DFT results

According to SCAN, a two-dimensional crystal of Mo2SeTe3 (remark: doubtful) has an ionization potential of 4.93 eV.
According to HSE06, Ba2BiCa2SSb(100) surface (I4mm, no. 107) (thickness t = 10.4 Å) has a calculated band gap of 1.32 eV.
According to r²SCAN, a neutral Sn monovacancy in La2OSn2Y2 (I4/mmm, no. 139) (vs. pure elements, 35 atoms/cell) has a formation energy of 3.70 eV.
At the GGA-PBEsol level, a neutral Rh monovacancy in Al3Nb2Rh (P63/mmc, no. 194) (vs. pure elements, 36 atoms/cell) shows a formation energy of 3.06 eV.
At the SG4 level, GeHf6Sn2(10-10) surface (P-62m, no. 189) (thickness t = 6.5 Å) shows a calculated band gap of 0.00 eV.
According to rev-vdW-DF2, a film, in (100) orientation, of CoRh2W (thickness ≈ 8 Å, indexed as {0001} in the underlying hexagonal cell, Ir substituted for the outermost Co) has a work function of 5.59 eV.
At the r²SCAN+rVV10 level, a Fe-on-Cr substitution in CrRh3 (Pm-3m, no. 221) (site fraction 1/8) shows a density of states within about 0.4 eV of the Fermi level of 0.971 states/eV per atom, a spin polarisation near the Fermi level of 25.05 %, a net spin moment of the cell of 14.68 μB and a largest spin moment on one atom of 3.325 μB.
At the rVV10 level, AsSb2Se2 (C2/m, no. 12) shows a volume of 27.9 Å³/atom.
According to vdW-DF3-opt1, BiIrSc(110) surface (F-43m, no. 216) (thickness t = 11.3 Å) (remark: doubtful: it includes the strain energy of another functional's geometry) has a surface energy of 1.24 J/m2.
At the optB86b-vdW level, neutral interstitial C in Ir7Zn (Fm-3m, no. 225) (32-atom simulation cell, Ir-rich chemical potentials) (remark: doubtful: it includes the strain energy of another functional's geometry) shows a formation energy of 1.81 eV.
At the r²SCAN level, a Fe-on-Cu substitution in Cu3Au-type Cu3Pt (site fraction 1/24) shows a density of states within about 0.4 eV of the Fermi level of 0.400 states/eV per atom, a spin polarisation near the Fermi level of -13.55 %, a net spin moment of the cell of 4.292 μB and a largest spin moment on one atom of 3.473 μB.
According to r²SCAN, CoNi4Pd2 (R3m, no. 160) has a formation energy of 0.08 eV/atom.
At the r²SCAN level, MgIn2P2 (P63/mmc) shows a lattice constant a of 3.937 Å, a lattice constant c of 17.00 Å, a density of 4.595 g/cm³, a mean distance to the nearest neighbour of 2.637 Å and a shortest distance between two atoms of 2.604 Å.
At the r²SCAN level, a Si-on-C substitution (next to 6 V) in C7Nb2Ta2V3 (R-3m, no. 166) (4.76% Si doping) shows a density of states within about 0.4 eV of the Fermi level of 0.474 states/eV per atom.
At the r²SCAN level, a neutral Ni monovacancy in Mg11NiSr (C2/m, no. 12) (52-site supercell) shows a mean outward shift of the defect site's first shell of neighbours of 0.099 Å and a largest shift of a host atom of 0.193 Å.
According to r²SCAN, ZrNi2In5 (C2/m) has a lattice constant a of 6.137 Å, a lattice constant b of 6.134 Å and a lattice constant c of 8.510 Å.